First-principles data

[HSE06 hybrid DFT] AuCuAl (Ama2), In_Au, 1-in-12 replacement: N(E) within ~0.4 eV of EF = 0.203 states/eV per atom
[r2SCAN meta-GGA] LaSc2Ga2 (I4/mmm): N(E) within ~0.4 eV of EF = 0.880 states/eV per atom
[HSE06 hybrid DFT] CoAlSi (F-43m), neutral Co-on-Al antisite, 24-atom cell: N(E) within ~0.4 eV of EF = 0.371 states/eV per atom
[HSE06 hybrid DFT] Ca2RhPt3Si4 (P-4m2), neutral Ca_Pt (4-fold site), supercell size: 40 atoms: N(E) within ~0.4 eV of EF = 0.329 states/eV per atom
[DFT-LDA] Ba3MgO (Pm-3m), Li_Mg, 1-in-8 replacement: N(E) within ~0.4 eV of EF = 0.882 states/eV per atom
[DFT (PBEsol)] RuCuAl4 (P4/mmm), neutral V_Cu, (001)-oriented, in-plane biaxial strain of +0.75%, supercell size 24 atoms: N(E) within ~0.4 eV of EF = 0.482 states/eV per atom
[WC] Na2RuF6 (P-31m): N(E) within ~0.4 eV of EF = 0.455 states/eV per atom, spin polarization around the Fermi energy = -99.67 %, maximum site-projected spin moment = 1.453 μ_B
[r2SCAN meta-GGA] Nb2MoRu (Fm-3m), Pb substituting for Mo, 1 in 8: N(E) within ~0.4 eV of EF = 0.575 states/eV per atom
[r2SCAN meta-GGA] Cs2NaTiF6 (Fm-3m), neutral Ti_i, supercell size: 30 atoms: N(E) within ~0.4 eV of EF = 0.225 states/eV per atom, spin polarization around the Fermi energy = 60.82 %, total spin moment ms of the cell = 3.278 μ_B, maximum site-projected spin moment = 0.954 μ_B
[DFT (PBEsol)] Ba3Os2RuRh3P6 (F222): N(E) within ~0.4 eV of EF = 0.399 states/eV per atom, Voigt–Reuss–Hill shear modulus = 56.62 GPa, Hill Young's modulus EH = 143.5 GPa, highest Γ-point phonon frequency of the simulation cell = 408.6 cm^-1, ΔE_mix vs. I-4m2 BaRuRhP2 and I-4m2 BaOsRhP2 = -1.465 meV per atom, Poisson's ratio (Voigt–Reuss–Hill average) = 0.268
[DFT (PBEsol)] Ta2Co (I4/mcm), Pd_Co, 1-in-8 replacement (remark: doubtful: the average over energy may be far from the value at the Fermi level itself, and can even change the other way): N(E) within ~0.4 eV of EF = 0.894 states/eV per atom
[DFT (PBEsol)] Au7In6Sn2 (R3), Ge_Sn (10-fold site), 1-in-4 replacement: N(E) within ~0.4 eV of EF = 0.364 states/eV per atom